Calculated properties

Compound & Space group & Case & Functional & Electron affinity (EA) [eV] \\
\hline
BiF₃(110) & Cmcm, #63 & thickness t = 13.7 Å & optPBE-vdW & 2.92 \\